Simulation summary

Mo (Im-3m, #229), randomly distributed substitutional Ti on Mo sites, N_defects/N_sites = 12.0/100 by PBEsol -> typical distance from Ti to the nearest Ti 2.91 Å, typical distance from Ti to the nearest Mo 2.69 Å, typical distance from Mo to the nearest Mo 2.68 Å